Calculated properties

- CaPbS2 [P4/nmm, tetragonal]: HSE06, on r2SCAN's cells HSE06 bandgap shift ΔEg for +1% in-plane strain 75 meV